{"compound": "Hf5S8Se2", "system": "neutral Se-on-S antisite (site 2 of 4) in a sheet, 30-atom cell", "method": "HSE12s", "ionisation energy [eV]": 6.76}
{"compound": "BaBi2O6", "space_group": "P-31m", "system": "(11-20) surface, 11.2 Å film", "method": "DFT-LDA", "ionisation energy [eV]": 7.22}
{"compound": "H4 Mg3 O9 Si2", "space_group": "P31m", "system": "two-dimensional structure, 1 layer", "method": "HSE12", "remark": "doubtful", "ionisation energy [eV]": 5.80}
{"compound": "Cd2 Mg1 S1 Te2(11-20) surface", "space_group": "P3m1", "system": "11.0 Å film", "method": "DFT (PBEsol)", "ionisation energy [eV]": 5.57}
{"compound": "NiTi2O5", "space_group": "Cmcm", "system": "(001) surface, 9.8 Å film", "method": "DFT (PBEsol)", "ionisation energy [eV]": 4.55}
{"compound": "RhTeCl", "space_group": "C2/m", "system": "sheet, 2 layers", "method": "TASK", "ionisation energy [eV]": 5.39}
{"compound": "Cu2 In1 La1 O4(11-20) surface", "space_group": "P-3m1", "system": "9.0 Å film", "method": "HSE12s+SOC", "ionisation energy [eV]": 4.79}
{"compound": "Fr2 I6 Th1(10-10) surface", "space_group": "P-3m1", "system": "21.8 Å film", "method": "DFT (PBEsol)", "ionisation energy [eV]": 5.52}
{"compound": "Rb2HgO2", "space_group": "I4/mmm", "system": "(110) surface, 8.7 Å film", "method": "r2SCAN meta-GGA", "ionisation energy [eV]": 4.01}
{"compound": "Hf3 S1 Se9 Zr2", "space_group": "Cm", "system": "two-dimensional structure, 2 layers", "method": "r2SCAN+D3(BJ)", "ionisation energy [eV]": 5.94}
{"compound": "Cu1 La3 O6", "system": "thin (110)-oriented layer, about 10 Å thick (on the ordered crystal's own axes), with Se for the outermost O", "method": "HSEsol", "ionisation energy [eV]": 6.22}
{"compound": "MgBiS2Br", "space_group": "C2/m", "system": "(100) surface, 18.9 Å film", "method": "rMS-RPBEl", "ionisation energy [eV]": 5.27}